Simulation summary

| Formula | Case | Method | Remark | Transition-state level on the energy profile, with the gas-phase reactant as zero [eV] |
|---|---|---|---|---|
| HCHO* → HCO* + H*, Ru(0001), 3.1 Me-amd nm⁻² precoverage | 1.59 nm² cell, Me-amd: N,N'-dimethylacetamidinate | r²SCAN+rVV10//rev-vdW-DF2 | the same calculation in rev-vdW-DF2 missed its lab check on clean surfaces' barriers; any barrier to entering the layer is left out | -1.35 |
| reaction Mo(CH2CHCH2)Cp(CO)2* → Mo(CH2CCH2)Cp(CO)2* + H* on Mo(321) precovered with 10.8 O per nm² | 1.67 nm² surface supercell | optB88-vdW//rev-vdW-DF2 | the same calculation in rev-vdW-DF2 missed its lab check on clean surfaces' barriers | 0.26 |
| HCOOH* → CHOH* + O* on Rh(111) at an hfac precoverage of 1.3 nm⁻² | 1.57 nm² cell, hfac: hexafluoroacetylacetonate | rev-vdW-DF2 | this method missed its lab check on clean surfaces' barriers; the barrier may be too high, as the path starts above the reactants' lowest state; any barrier to entering the layer is left out | 0.16 |
| Ir(CH2CHCH2)(CO)3* dissociation into Ir(CH2CHCH2)(CO)2* and CO* on Ir(111) with 3.1 preadsorbed CH2CHCH2 per nm² | 1.61 nm² surface supercell | RPBE//rev-vdW-DF2 | - | 0.66 |